Simulation summary

crystal	space group	case	theory	result
PdNi3PtLa	Imma, no. 74	-	r2SCAN meta-GGA	avg. distance from Ni to its 8 NNs 2.593 Å
CdAg2SiS3Se(010)	Cm, no. 8	3.9 Å film	r2SCAN+rVV10	E_surf 0.54 J m⁻²